Calculated properties

Formula & Symmetry & System & Functional & Remark & Result \\
\hline
amorphous InGaZnO$_{4}$ & - & O atom (neighbours Ga at 1.89 Å (which has 4 O), Zn at 1.91 Å (3 O), Zn at 2.09 Å (4 O), In at 2.33 Å (4 O); 3.5 Å from the defect) at an O vacancy holding one H (charge -1; as H on metal; the missing O was bonded to 3 In; nearest metals In at 1.7 Å, In at 1.8 Å, In at 2.2 Å, Zn at 3.1 Å and In at 3.2 Å) & r2SCAN ΔSCF & not checked against measurements; a learned potential made the glass; it may ionize in a larger cell; metals trap two of the electrons, and in HSE06 such forms are almost never as stable as charge +1; without the cell's charged background, about 0.2 eV higher per unit of positive charge & ΔBE(O 1s) relative to the O mean in the defect-free film 0.29 eV \\
gaseous MgF(OH) & - & name: fluoro(hydroxo)magnesium & binary-encounter-Bethe (BEB) theory on G0W0 levels//ωB97X-D3(BJ) & not checked against measurements & Maxwellian EII rate coefficient at kT_e = 2 eV 8.6e-17 m³/s; Maxwellian EII rate coefficient at kT_e = 3 eV 8.6e-16 m³/s; Maxwellian EII rate coefficient at kT_e = 5 eV 6.3e-15 m³/s; Maxwellian EII rate coefficient at kT_e = 10 eV 3.6e-14 m³/s \\
amorphous In-Zn mixed oxide with a molar In-to-Zn ratio of 1:1 & - & In atom (bonded to 6 O; 3.61 Å from the defect) at interstitial H (charge -1; as a hydroxyl; nearest metals Zn at 2.5 Å, Zn at 2.7 Å, In at 2.8 Å, In at 2.8 Å and In at 3.0 Å) & LAK on r2SCAN geometries & such values missed their lab check, which had only other elements; a learned potential made the glass; it may ionize in a larger cell; metals trap two of the electrons, and in HSE06 such forms are almost never as stable as charge +1 & nuclear quadrupole interaction constant C_Q(¹¹⁵In) 210 MHz \\
monoclinic hafnia & #14 & W–Mg complex (W$_{Hf}$–Mg$_{Hf}$), lowest formation energy configuration for each q & DD-r2SCAN & not checked against measurements & (1−/2−) charge transition level above the VBM 4.35 eV; ∂(ε(-1/-2) − E$_{VBM}$)/∂P 25 meV/GPa; shift per unit pressure of the (-1/-2) trap depth measured from the conduction band edge, E$_{C}$ − E$_{T}$ -17 meV/GPa \\
zinc-blende ZnS & F-43m & Ag on Zn's site, net spin 2 μB at charge +1 and 1 μB at charge 0 & r²SCAN & one charge would lose its carrier to a band; depends on the cell's size; this method missed its lab check & (1+/0) charge transition level above the VBM -0.01 eV; (1+/0) charge transition level below the CBM 2.72 eV \\
first transition state in the aqueous cleavage of the Si-C bond of SiF3-CH2Cl (a cluster model of a low-k film, as made or after a plasma) by acid hydrolysis with H3O⁺ & - & 3 further explicit waters, etchant at 1 mol/L, associative path; at this point: Si-O forms and H transfer & ωB97M-V/SMD//B3LYP-D4 & - & Wiberg bond index of the Si–C bond to the leaving group 0.71; partial charge on the central Si from IAO population analysis 1.95 e; IAO partial charge of the leaving carbon atom -0.69 e; bond order (Wiberg) of the nascent Si–O bond 0.45 \\
Hf-doped Zn$_{2}$SnO$_{4}$ (P$_{4122}$) with 6.25% of the Sn sites substituted (7.7×10²⁰ cm⁻³) & - & neutral dopants in a periodic supercell, undoped r2SCAN lattice parameters, without SOC & TASK on r2SCAN geometries & not checked against measurements & VBM shift upon doping, with host-core alignment -0.005 eV; spectral weight retained by the valence band edge 100 %; Hf contribution to the valence band maximum 0.1 %; conduction-band shift ΔE$_{c}$ relative to the undoped crystal, aligned at the host cores 0.078 eV; retained spectral weight at the conduction band minimum (CBM) 98 %; atom-projected weight of Hf at the conduction band edge E$_{C}$ 0.4 % \\
monoclinic arsenic selenide & #14 & substitutional Cd on the As site (Cd$_{As}$), 4e site, 3-fold Se coordination, ⟨d⟩ = 2.42 Å & DD-RSH-CAM & this method missed its lab check & lowest thermodynamically stable charge state -1 e \\